the reactant complex of the gas-phase reaction MoO2Br2 + Si(NH2)3 → MoOBr2 + Si(O)(NH2)3, doublet; second reactant: a molecular model of a K centre, which is a threefold Si with an unpaired electron; surface modeled: silicon nitride by ωB97X-D3(BJ) => Mo–O distance (bond broken in the reaction) 1.71 Å, Mayer bond order for the molybdenum–oxygen bond that undergoes cleavage in the reaction 1.69, d(Si–O) for the bond formed by the reaction 3.78 Å, Mayer bond order (MBO) of the Si–O bond created during the reaction 0.00
amorphous GaZnO_x (Ga/Zn = 5/1), Ga atom (with a share of the trapped electrons; neighbours O at 1.92, 1.95 and 1.96 Å; nearest metal Zn at 2.43 Å; 3.13 Å from the defect) at interstitial H (charge -1; as a hydroxyl; nearest metals Ga at 2.3 Å, Ga at 2.4 Å, Ga at 2.6 Å, Zn at 2.7 Å and Ga at 3.1 Å) by r²SCAN ΔSCF (remark: not checked against measurements; a learned potential made the glass; metals trap two of the electrons; without the cell's charged background, about 0.2 eV higher per unit of positive charge) => Ga 2p core-level shift (CLS) from the mean Ga binding energy in the pristine film -0.57 eV
CH3OH adsorbed on Ir(211) precovered with 12.8 F per nm², 1.09 nm² cell by rev-vdW-DF2 (remark: this method missed its lab check on clean surfaces) => E_ads (negative if bound) -1.66 eV, shift in adsorption energy vs. the clean surface (positive if weaker) -0.74 eV
amorphous In-Ga-Zn oxide (In:Ga:Zn = 1:3:2), Zn atom (bonded to 5 O; 3.56 Å from the defect) at an O vacancy (charge 0; the missing O was bonded to 1 In, 2 Ga and 1 Zn; nearest metals In at 1.6 Å, Ga at 2.0 Å, Zn at 2.1 Å, Ga at 2.2 Å and Zn at 3.6 Å) by DFT (r2SCAN) (remark: such values missed their lab check; a learned potential made the glass) => electric quadrupole interaction constant C_Q(⁶⁷Zn) -17.8 MHz, quadrupole asymmetry parameter η 0.70
bare Ta(110), surface Ta atom (bonded to 10 Ta, and to 5 C of the adsorbate; level with the adsorbate-free surface's top heavy atom) beside intact adsorbed HfCp(NMe2)3, coverage 0.81 per nm² by r²SCAN on r²SCAN+rVV10 geometries (remark: partly dissociated, with a bond stretched by over 18%) => initial-state Bader charge of Ta (no core hole) 0.44 e, Bader charge on Ta in the core-hole state, including the charge of the hole -0.28 e
alpha-quartz SiO2 in P3_221, no. 154, C–S complex (C_{O}–S_{O}), charge +1, spin 1/2, about C1 symmetry, nucleus: O with 2 Si at 1.58 to 1.63 Å, 3.98 Å from the atom with the most spin by hybrid DFT (HSE06) => isotropic ¹⁷O HFCC -4.95 MHz, anisotropic ¹⁷O hyperfine coupling constant b (A∥ = a + 2b) -2.13 MHz, ¹⁷O nuclear quadrupole coupling e²Qq/h -5.38 MHz, η 0.37, net unpaired spin inside the atomic Voronoi polyhedron 0.011 electrons, l = 0 projected spin population in the atom's PAW sphere 0.001 electrons
rutile GeO2 in P42/mnm, Ta on Ge's site, net spin 0 μB at charge +1 and 1 μB at charge 0 by hybrid DFT (HSE06) => mass-weighted structural difference ΔQ = (Σ mi ΔR_i²)^½ between charge states +1 and 0 1.02 amu^½ Å, max. atomic displacement, +1/0 0.06 Å
amorphous InGaZnO4 slab bearing 6.9 OH per square nanometer of surface, band of the umbrella of CH3 bonded to C (one mode per cell) at the reacting site after the step O-H* + ZnEt2 → O-ZnEt* + C2H6, cell area 1.2 nm² by rev-vdW-DF2 (remark: such values missed their lab check in r2SCAN+rVV10; one small patch, and a learned potential made the glass; the product may have lower forms) => harmonic wavenumber 1356 cm^-1
Si(001)-(2×1) surface terminated with hydrogen except at the reaction site, band of the rock of CH3 bonded to Si (2 modes per cell) at the reacting site after the step SiH3CH3(g) → SiH3* + CH3* (at the two atoms of one dimer (bare Si and bare Si)), cell area 2.4 nm² by DFT-PBEsol (remark: not checked against measurements; the product may have lower forms) => IR band intensity per simulation cell (electric field along the surface normal) 0.1 km/mol
aluminum- and scandium-doped Pca2_1 Hf0.5Zr0.5O2 with the two dopants on 3.12% and 3.12% of the cation sites respectively and 1.56% of the O sites vacant for charge compensation, fully relaxed, one Hf15Zr15AlScO63 SQS, uniform shift-across (SA) switching path through Pbcm, O passing through the cation planes by DFT (LDA) (remark: not checked against measurements) => ΔEsw (switching barrier) 133.6 meV per formula unit, ΔE between final and initial polarization states, E_final − E_initial, with dopants kept on their original sites -0.1 meV per formula unit, Ps = ΔP/2 along the c axis 69.7 μC/cm2
a-Si2N2O with coverages of 1.7 nm⁻² for NH2, 3.4 nm⁻² for OH and 3.4 nm⁻² for NH, etch step (*NH)(*O)SiF2 + HF(g) → (*O)SiF3···*NH2 (HF adding across the Si-N back bond, with a neighbouring group of the surface as the proton's relay; once the site has reacted with 1 HF), site: Si, initial bonds (Å): F 1.58, F 1.60, O 1.62, N 1.68, cell area (nm²): 1.18 by transition-state theory on RPBE//r²SCAN+rVV10 (remark: r2SCAN+rVV10 missed its lab check on barriers; a higher saddle may lie on the way; its edge-sharing tetrahedra may be unusually reactive; one patch of a glass that a learned potential made; one site of one small amorphous model; the surface is metastable, as it has a lower form) => log₁₀ of the barrier-crossing rate (s⁻¹ per free site) from the gas phase at 250 °C and 1 Torr -6.2, log₁₀ of the barrier-crossing rate (s⁻¹ per free site) from the gas phase at 600 °C and 1 Torr -3.1, common logarithm of the rate coefficient in s⁻¹ for crossing the barrier from the adsorbed state at 25 °C -12.9, common logarithm of the rate coefficient in s⁻¹ for crossing the barrier from the adsorbed state at 250 °C -2.2, common logarithm of the rate coefficient in s⁻¹ for crossing the barrier from the adsorbed state at 600 °C 3.5
Si dangling bond plus Br, back-bonded to two Si and one O, near the interface of a HfO2/SiO2 stack on Si(001), depth 0.5 Å in the Si, lower (001) face against SiO2, interface 4 by DFT (r2SCAN) (remark: one site in one model; the site was built around H, so may be tight; a lower structure may be missing; its depth differs with its charge; not checked against measurements) => passivation reaction energy ΔEr (products minus reactants, Br2 molecules as the atom reservoir, EF at mid-gap of Si) -2.70 eV, HBr passivation energy E_pass with 1/2 H2 evolved (EF = Ev + Eg/2 of Si, exothermic if negative) -2.16 eV
monoclinic ZrO2 in P21/c, Si on Zr's site next to Ta on Zr's site, charge 0, spin 1/2, about C1 symmetry, nucleus: O with 1 Si at 1.66 Å and 2 Zr at 2.14 to 2.20 Å, 1.66 Å from the atom with the most spin by r²SCAN on HSE06 geometries (remark: this charge is never the stable one; in a test radical the isotropic part was over 25% off the all-electron value) => isotropic ¹⁷O HFCC -65.6 MHz, anisotropic ¹⁷O hyperfine coupling constant b (A∥ = a + 2b) -8.56 MHz
am-In2O3, O atom (bonded to 3 In; 3.96 Å from the defect) at interstitial H (charge +1; as a hydroxyl; nearest metals In at 2.6 Å, In at 2.6 Å, In at 2.6 Å, In at 2.7 Å and In at 2.8 Å) by HSE06 on r²SCAN geometries (remark: such values missed their lab check; a learned potential made the glass) => electric quadrupole coupling constant C_Q of the O-17 nucleus 5.54 MHz
ZrN in Fm-3m, in compression along [100], other stresses relaxed by DFT (r2SCAN) => ρv² of the softest acoustic phonon as q → 0 (compressive strain ε = 8%) 84.8 GPa, ρv² of the softest acoustic phonon as q → 0 (compressive strain ε = 12%) 37.7 GPa
amorphous ZrSiO4, reaction Si-O + NH3 → Si-NH2 + H-O of one molecule with one Si-O bond, at one 1.67 Å bond picked for a low transition state, with the attacked Si bonded to 4 O, and the leaving O to 1 Si and 2 Zr at angles of 98° and 105° to the bond by r²SCAN+rVV10 (remark: a learned potential made the glass; other bonds change too) => ΔZPE of the pre-reaction complex (vs. free molecule + bare glass) 0.17 eV, zero-point vibrational energy correction to the reaction energy (isolated molecule and bare glass as reactants) 0.11 eV